DFT results

Task: estimate the TPSS result for Ca2Pd4SnGeSi2 in P4mm (m/n superlattice, m = 2, n = 2).
Answer: near-Fermi-level density of states (DOS, window half-width ≈ 0.4 eV) 0.502 states/eV per atom

Q: What does vdW-DF-C09 give for TaVIr2 in P4/mmm (2 + 2 superlattice)?
A: The near-Fermi-level density of states (DOS, window half-width ≈ 0.4 eV) is 0.942 states/eV per atom.

Task: estimate the WC result for Co2ZrSiGe in Cmmm (m/n superlattice, m = 1, n = 1).
Answer: near-Fermi-level density of states (DOS, window half-width ≈ 0.4 eV) 0.675 states/eV per atom

Q: What does PBEsol give for Mn2FeGe3 in Cmmm?
A: The near-Fermi-level density of states (DOS, window half-width ≈ 0.4 eV) is 0.555 states/eV per atom, the spin polarization near the Fermi level is -19.01 % and the maximum local spin moment is 1.919 Bohr magnetons.

Task: estimate the PBEsol result for MoWGe4 in Cmmm (m/n superlattice, m = 1, n = 1).
Answer: near-Fermi-level density of states (DOS, window half-width ≈ 0.4 eV) 0.271 states/eV per atom

Q: What does HISS give for TiNb2 in Cmcm?
A: The near-Fermi-level density of states (DOS, window half-width ≈ 0.4 eV) is 1.016 states/eV per atom.

Q: What does r2SCAN give for Co4NiAg in Amm2?
A: The near-Fermi-level density of states (DOS, window half-width ≈ 0.4 eV) is 0.681 states/eV per atom, the spin polarization near the Fermi level is -61.35 % and the maximum local spin moment is 2.005 Bohr magnetons.

Q: What does AM05 give for PdNiSi in P4/nmm?
A: The near-Fermi-level density of states (DOS, window half-width ≈ 0.4 eV) is 0.177 states/eV per atom.

Q: What does r2SCAN give for Pt10SnPb in Pmmm (m/n superlattice, m = 1, n = 1)?
A: The near-Fermi-level density of states (DOS, window half-width ≈ 0.4 eV) is 0.790 states/eV per atom.

Task: estimate the PBEsol result for Mo2Pd3Au3 in Pmmn (m/n superlattice, m = 2, n = 2).
Answer: near-Fermi-level density of states (DOS, window half-width ≈ 0.4 eV) 1.046 states/eV per atom, spin polarization near the Fermi level 5.82 % and maximum local spin moment 0.595 Bohr magnetons

Task: estimate the r2SCAN result for Er2Ir3Ga in R-3m.
Answer: near-Fermi-level density of states (DOS, window half-width ≈ 0.4 eV) 0.940 states/eV per atom, spin polarization near the Fermi level -38.89 % and maximum local spin moment 2.967 Bohr magnetons

Q: What does v2-sregTM give for Sc2RuLi in Fm-3m?
A: The near-Fermi-level density of states (DOS, window half-width ≈ 0.4 eV) is 0.647 states/eV per atom.